DFT results

crystal	space group	functional	enthalpy of formation [eV per atom]
orthorhombic Th5InAs4	#63	r2SCAN meta-GGA	-1.33
CoIrGe2	P21/m	r2SCAN meta-GGA	-0.21